DFT results

ThTiSi3 in #194; r2SCAN meta-GGA; abs(C_Q) for Ti: 16.3 MHz; highest Ti NQR frequency: 3.49 MHz; principal EFG component V_zz at the Si site: 1.06 ×10²¹ V/m²; asymmetry parameter of the electric field gradient at Si: 0.03
CaAl2 in #74; r2SCAN meta-GGA; abs(C_Q) for Al: 3.50 MHz; highest Al NQR frequency: 1.03 MHz